{"compound": "ordered Zr0.25Ti0.75N", "space_group": "R-3m, rhombohedral", "method": "PBE", "average volume per atom [Å³ per atom]": 10.2}